r2SCAN+rVV10//rev-vdW-DF2 run on CH₃OH* → CH₂OH* + H* on Mo(110) precovered with 3.6 PF₃/nm², lateral cell area: 1.12 nm² (remark: the same calculation in rev-vdW-DF2 missed its lab check on clean surfaces' barriers) finished: activation energy from the adsorbed reactant = 0.84 eV, ETS − E(separately adsorbed products) = 1.30 eV, ΔETS relative to the clean surface (gas-phase reference for both) = -0.22 eV
HSE06 hybrid DFT run on B on Si's site with added H near the interface of pseudomorphic Si0.75Ge0.25 on Si(001), Si₀.₇₅Ge₀.₂₅ side of interface 1, d = 0.7 Å (remark: one site in one model; not checked against measurements) finished: binding energy with respect to free atomic hydrogen (positive if favorable) for a Fermi level at the Si₀.₇₅Ge₀.₂₅ valence band edge = 2.04 eV, binding energy with respect to free atomic hydrogen for a mid-gap Fermi level in Si₀.₇₅Ge₀.₂₅ (positive means favourable) = 1.59 eV, H binding energy relative to the gas-phase atom (positive when bound, electron chemical potential at the Si₀.₇₅Ge₀.₂₅ CBM) = 1.13 eV
B3LYP-D4/C-PCM run on fifth transition state in the aqueous cleavage of the Si-Ge bond of Si(OH)F2-GeH3 (a cluster model of SiGe) by HF2⁻, 3 further explicit waters, etchant at 1 mol/L, associative path; at this point: H transfer finished: r(Si–Ge_leaving) = 5.207 Å, magnitude of the unstable-mode frequency = 539 cm-1
r2SCAN+rVV10 run on BSG oxide with a 4:15 B-to-Si atomic ratio (simulation cell Si₃₀B₈O₇₂), one N2 molecule, at rest in the lowest-energy site of one cell, centered 3.52 Å from the nearest atom of the pristine glass, shortest contact N–O 3.24 Å (remark: the glass is a bond-switching model) finished: QTAIM charge of the molecule = 0.00 e, bond length of the molecule = 1.112 Å, max. glass-atom displacement = 0.03 Å, glass deformation energy E_def = 0.00 eV
optB88-vdW//rev-vdW-DF2 run on (CH₃)₃CNH₂* → CH₃C(CH₂)(CH₃)NH₂* + H* on Ru(0001) precovered with 2.9 PF₃/nm², lateral cell area: 1.02 nm² (remark: the same calculation in rev-vdW-DF2 missed its lab check on clean surfaces' barriers) finished: activation energy from the adsorbed reactant = 0.86 eV, ΔETS relative to the clean surface (gas-phase reference for both) = -0.17 eV
r2SCAN meta-GGA run on S on the Cu sublattice at the Σ5 (310)[001] symmetric tilt GB of θ-phase CuAl₂, one segregated atom for every 0.91 nm² of boundary (remark: not checked against measurements; the solute relaxes over 1 Å off that site) finished: segregation energy from its most stable form, off the lattice sites beside an empty Cu site, in bulk CuAl2 (negative if bound) (most stable site) = -0.69 eV
r2SCAN+rVV10 run on hydroxylated monoclinic ZrO₂(1̄11) surface bearing 4.5 bridging OH per nm², reaction O-AlMe(OiPr)* + H2O → O-Al(OH)(OiPr)* + CH4 (co-reactant's ligand exchange; following O-H* + AlMe2(OiPr) → O-AlMe(OiPr)* + CH4; the grafted Al is bonded to two O of the surface), lateral cell size 1.33 nm² finished: TS bond length of the new H-C bond = 1.46 Å, TS bond length of the new Al-O bond = 2.12 Å, TS bond length of the scissile O-H bond = 1.16 Å, TS bond length of the scissile Al-C bond = 2.13 Å, lower bound on the magnitude of the unstable-mode frequency at the transition state = 890 cm-1
r2SCAN ΔSCF run on metal-insulator-metal stack of amorphous HfO₂ and amorphous SiO₂ with TiN(001) electrodes (oxygen excess of 1.7 nm⁻²), O atom (bonded to 3 Hf at 1.95 to 2.21 Å; 3.3 Å from the defect's centre; 4.3 Å into the amorphous HfO2 from the electrode's outer plane) at Cl on O's site (2.4 Å into the amorphous HfO2 from the electrode's outer plane) in a stack (remark: atoms' shifts narrowly missed their lab check; one small model of the interface; the stack has a lower, rebuilt form; includes a wider rearrangement of the stack; the oxide's binding energies are probably too high) finished: O 1s BE (vs. EF, calibrated to one measured line) = 532.11 eV
RPBE ΔSCF on r2SCAN+rVV10 geometries run on adsorbate-free Ir (111) facet, surface Ir atom (bonded to 9 Ir, and to Cl of the adsorbate; 0.1 Å above the adsorbate-free surface's top heavy atom; one of 3 alike) beside intact adsorbed GeCl4, areal coverage of 0.98 per square nanometer (remark: its lab check passed, but had no case like this; partly dissociated, with a bond stretched by over 18%; at best metastable, as a reacted form is lower) finished: Ir 4f7/2 binding energy (referenced to the Fermi level, calibrated to one measured line) = 60.63 eV, Ir 4f7/2 binding energy shift relative to the substrate peak = -0.18 eV
r2SCAN molecular dynamics run on reconstructed bare β-Si₃N₄(0001), one impact of a neutral 50 eV Ar atom, 0° incidence, aimed 0.1 Å from the midpoint of the widest opening between the uppermost atoms, line of flight 0.24 Å from a N atom lying 1.7 Å beneath the top and 1.54 Å from a Si atom lying 1.9 Å beneath the top, T_slab = 0 K, depths below the topmost host atom (negative above) (remark: one trajectory, not a mean) finished: ΔE_pot(t = 38.7 fs) = 21.69 eV, ΔE_pot(t = 83.9 fs) = 30.05 eV, ΔE_pot(t = 150.9 fs) = 20.37 eV, ΔE_pot(t = 201.3 fs) = 19.02 eV, ΔE_pot(t = 229.1 fs) = 17.78 eV, ΔE_pot(t = 271.2 fs) = 17.25 eV
DD-r2SCAN run on cubic BAs, Sc(B), total magnetic moment 1 μB for q = +1 and 0 μB for q = 0 (remark: it has rearranged away from the named sites; such values missed their lab check) finished: effective phonon energy at charge +1, +1/0 configuration coordinate = 16 meV, reorganization energy in charge state 0, from the optimized geometry of charge state +1 = 0.42 eV, electron–phonon coupling strength (Huang–Rhys factor) in charge state 0, from the geometry of charge state +1 = 23, effective phonon energy at charge 0, +1/0 configuration coordinate = 18 meV, FWHM at 0 K of the luminescence from electron capture by a centre of charge +1 = 0.10 eV
GGA-PBEsol run on alpha-quartz GeO2 (space group P3121), Ag migration by the interstitial mechanism, path: the lowest for long-range travel along one line, charge +1 (remark: not checked against measurements) finished: migration energy = 0.17 eV, ΔVm (> 0 if the migration barrier rises under compression) = 3.5 Å^3, slope of migration energy vs. tensile biaxial strain in the (001) plane = -21 meV/%, minimum strain derivative of the migration barrier over orientations, uniaxial stress along [100] (tensile strain positive) = -50 meV/%, highest change in migration barrier per unit tensile strain over all orientations, uniaxial stress along [100] = 14 meV/%
RPBE//rev-vdW-DF2 run on the reaction HF* → F* + H* on Si-terminated MnP-type RhSi(011) (axes b < a < c) precovered with 17.7 F per nm², 1.58 nm² cell (remark: the layer has a lower arrangement that the search missed; the surface itself rearranges; the layer rearranges into a lower form than its reference; may include a further rebuilding of the surface; the clean surface was searched harder than the layer; only an estimate, as no saddle converged; a reactant or product has no intact minimum) finished: ΔETS relative to the clean surface (gas-phase reference for both) = 1.40 eV
ωB97M-V/C-PCM//B3LYP-D4 run on the aqueous cleavage of the Ge-O bond of GeH2(GeH3)-OH (a cluster model of germanium) by HF, 3 further explicit waters, etchant at 1 mol/L, associative path (remark: this method missed its lab check) finished: log₁₀(k_TST/s⁻¹) per bond (25 °C, [etchant] = 1 M) = 0.4
r2SCAN+rVV10//rev-vdW-DF2 run on the reaction HCl* → Cl* + H* on Si-terminated PtSi(011) (axes b < a < c) precovered with 10.1 Si per nm², 1.58 nm² cell (remark: the same calculation in rev-vdW-DF2 missed its lab check on clean surfaces' barriers) finished: activation energy from the adsorbed reactant = 0.08 eV, ETS − E(separately adsorbed products) = 1.73 eV, apparent activation energy relative to the gas-phase reactant = -0.27 eV, ΔETS relative to the clean surface (gas-phase reference for both) = -0.12 eV
harmonic transition-state theory on optB88-vdW//rev-vdW-DF2 run on Ta(CH₃O)₅* → Ta(CH₃O)₄* + CH₃O* on TaN(101̄1) (ε phase, N-term.) (remark: the same calculation in rev-vdW-DF2 missed its lab check on barriers) finished: log10 of the rate constant of the forward reaction in s⁻¹ at 200 °C = 8.4, log10 of the rate constant of the forward reaction in s⁻¹ at 300 °C = 9.1, log10 of the rate constant of the forward reaction in s⁻¹ at 400 °C = 9.7, log₁₀(k_−1/s⁻¹), reverse step, per site with θ = 1 for each reacting adsorbate, T = 300 °C = -2.3, log10 γ at 300 °C, γ = reaction probability per gas-surface collision = 0.0
ωB97M-V/SMD//B3LYP-D4 run on second transition state in the aqueous cleavage of the Si-Si bond of Si(SiH₃)F₂-SiH₃ (a cluster model of silicon) by F⁻, 2 further explicit waters, etchant at 1 mol/L, associative path; at this point: Si-O forms and Si-Si breaks finished: Si-Si Wiberg bond order (bond to the leaving group) = 0.08, intrinsic atomic orbital (IAO) charge on the Si center = 1.62 e, IAO-derived partial atomic charge on the Si being displaced = -0.28 e, Si-O Wiberg bond order (forming bond) = 0.08
RPBE on rescaled r2SCAN geometries run on cubic Rh (space group Fm3̄m, No. 225), free-standing (110) nanofilm (thickness 1.21 nm), 9 atomic layers thick, top surface covered by an ordered nitrogen overlayer at 9.8 atoms nm⁻², T = 300 K, current ∥ [001] (remark: not checked against measurements; functionals differ widely on its moments) finished: ballistic-limit G/W (chemical potential shift Δμ = -0.2 eV) = 17.9 G₀/nm, ballistic-limit G/W (chemical potential shift Δμ = -0.1 eV) = 18.5 G₀/nm, ballistic-limit G/W (chemical potential shift Δμ = +0.1 eV) = 15.6 G₀/nm, ballistic-limit G/W (chemical potential shift Δμ = +0.2 eV) = 17.2 G₀/nm
HSE06 on r2SCAN geometries run on a-In₂O₃, O atom (bonded to 4 In at 2.09 to 2.21 Å), sample 5, generated by quenching, no defect introduced (remark: such values missed their lab check; a learned potential made the glass) finished: NQCC C_Q for ¹⁷O = 1.75 MHz
PBEsol ΔSCF on HSE06 geometries run on HfO₂/SiO₂ on Si₀.₅Ge₀.₅(001) pseudomorphically strained to Si, mean line of the regular O atoms inside the amorphous HfO2 in a stack (remark: one small model of the interface; the alloy is an ordered stand-in; includes this model's interface dipole) finished: O 1s CLS (ref. mean BE inside a-SiO₂ on the upper channel surface) = -1.39 eV
r2SCAN+rVV10//rev-vdW-DF2 run on SiH3 adsorbed on Si-terminated C54-TiSi2(111) precovered with 15.4 F per nm², 1.36 nm² cell (remark: the same calculation in rev-vdW-DF2 missed its lab check on clean surfaces; the surface itself rearranges; the layer rearranges into a lower form than its reference; the layer has a lower arrangement that the search missed; may include a further rebuilding of the surface) finished: energy of formation from SiH₄(g) and H₂(g) = 0.69 eV, ΔΔE_ads vs. clean surface (positive = weaker binding) = 1.11 eV
CCSD(T) with measured sublimation enthalpies run on reaction W(C6H6)2(g) + 15/2 O2(g) → W(s) + C6H6(g) + 6 CO2(g) + 3 H2O(g) finished: ΔH(298 K) of reaction = -34.94 eV
PBEsol on rescaled r2SCAN geometries run on hexagonal Zr (space group P6₃/mmc, No. 194), Fᵢ, at 1 bar F₂, assuming no compound formation (remark: not checked against measurements; beyond the dilute limit, so only a formal value) finished: base-10 logarithm of the solid solubility of fluorine at 100 °C in atoms per matrix atom = 46.4, base-10 logarithm of the solid solubility of fluorine at 400 °C in atoms per matrix atom = 23.9, base-10 logarithm of the solid solubility of fluorine at 800 °C in atoms per matrix atom = 13.5
PBEsol on rescaled r2SCAN geometries run on Cu (space group Fm-3m), cleavage through a sheet of Sn on Cu sites in the (111) plane, 6.03 Sn per nm² or 1 per 3 primitive cells of the plane, neutral cell, cut between atomic planes 2.06 Å apart (remark: not checked against measurements) finished: change in the work of rigid separation from the pure host value, per tin atom = -1.19 eV, ideal cleavage strength (rigid separation, estimated at the opening where the r2SCAN stress peaks) = 16.1 GPa, relative change in peak traction compared with the pure crystal, estimated at the r2SCAN peak opening = -32.2 %
rev-vdW-DF2//r2SCAN+rVV10 run on InP(110) surface without adsorbates, reaction H2 → H* + H* (dissociative adsorption), lateral cell area of 1.47 nm² (remark: r2SCAN+rVV10 missed its lab check on barriers) finished: activation barrier relative to the adsorbed state = 1.48 eV, apparent barrier referenced to separated reactants = 1.41 eV, barrier for the reverse reaction = 1.16 eV, Ea,overall (largest energy increase from any state to a later one) = 1.48 eV
r2SCAN on r2SCAN+rVV10 geometries run on clean (101̄0)-oriented AlN surface, surface Al atom (bonded to 3 N, and to Cl of the adsorbate; 0.1 Å below the adsorbate-free surface's top heavy atom) beside intact adsorbed Cl2, areal coverage of 1.08 per square nanometer (remark: at best metastable, as a reacted form is lower) finished: ground-state Bader charge of Al = 2.40 e, atoms-in-molecules (AIM) charge on Al with the core vacancy present and its charge counted = 2.65 e
r2SCAN+rVV10 run on Si(110) with a single hydrogen atom chemisorbed on each first-layer silicon atom, etch step (*Si)(*SiH)2SiH + Cl2(g) → (*Si)(*SiH)SiHCl + *SiHCl (Cl2 breaking the Si-Si chain bond), 1.25 nm² slab model (remark: not checked against measurements) finished: energy change on forming the product from the separated reactants = -2.14 eV, ΔEr for the best of the sites examined (separated reactants to product) = -2.59 eV
G0W0@ωB97X-D3(BJ)//ωB97X-D3(BJ) run on gaseous Zn(NHMe)2, name: bis(methylamido)zinc finished: binding energy of occupied level 1 counted down from the HOMO, degenerate levels counted once = 8.4 eV
HSE06 on r2SCAN geometries run on amorphous In-Ga-Zn oxide (In:Ga:Zn = 1:4:1), Ga atom (bonded to 4 O; 2.21 Å from the defect) at an O vacancy (charge 0; the missing O was bonded to 3 Ga; nearest metals Ga at 2.2 Å, Ga at 2.3 Å, Ga at 2.3 Å, Zn at 2.8 Å and Ga at 3.1 Å) (remark: such values missed their lab check; a learned potential made the glass; includes a lasting rearrangement of the glass) finished: ⁷¹Ga QCC (C_Q) = 25.7 MHz
r2SCAN+rVV10 run on a-GaF₃, reaction Ga(C2H5)* + F* + Zn(C2H5)2(g) → Ga(C2H5)2* + ZnF(C2H5)(g) at a top Ga atom (originally bonded to 5 F), A = 1.39 nm² per surface cell (remark: not checked against measurements; a state may be metastable; one site of one small amorphous model) finished: reaction energy for uptake of the ligand = 0.56 eV
HSE06-D3(BJ)//r2SCAN+rVV10 run on α-cristobalite SiO₂(101) with 4.9 single Si-OH groups per nm², reaction O-SbI2* + H2O → O-SbI(OH)* + HI (co-reactant's ligand exchange; following O-H* + SbI3 → O-SbI2* + HI; the grafted Sb is bonded to one O of the surface), lateral cell area of 1.63 nm² (remark: r2SCAN+rVV10 missed its lab check on barriers; a lower path may exist) finished: activation barrier relative to the adsorbed state = 1.21 eV, apparent barrier referenced to separated reactants = 0.48 eV, backward barrier from the adsorbed products = 0.07 eV, max(Ej − Ei) over all states i and later states j of the reaction path, including the desorbed state = 1.49 eV
HSE06 ΔSCF on r2SCAN+rVV10 geometries run on amorphous HfO₂ with 6.7 F atoms/nm², surface Hf atom (bonded to 5 O and F, and to C of the adsorbate; 3.3 Å below the adsorbate-free surface's top heavy atom) beside intact adsorbed AlEt3, areal coverage of 0.84 per square nanometer (remark: its lab check passed, but had no case like this; one small patch, and a learned potential made the glass; the surface is metastable, as it has a lower form; its calibration, in a metal, may not carry over; less sure for a transition metal in a compound) finished: BE(Hf 4f7/2) relative to E_vac of the surface prior to adsorption (single-line experimental calibration) = 22.68 eV